Simulation summary

Sr$_{3}$Pt$_{7}$Au$_{2}$ [C2/m, No. 12], neutral platinum monovacancy (6-fold site), 36-atom simulation cell / GGA-PBEsol (remark: doubtful: it relaxed to a cell whose proportions differ from the given one's by over 8%) / density of states within about 0.4 eV of the Fermi level 0.490 states/eV per atom
Pd$_{2}$P [P31m, No. 157], zinc substitutional on palladium (11-fold site), sublattice concentration 1/18 / GGA-PBEsol / density of states within about 0.4 eV of the Fermi level 0.518 states/eV per atom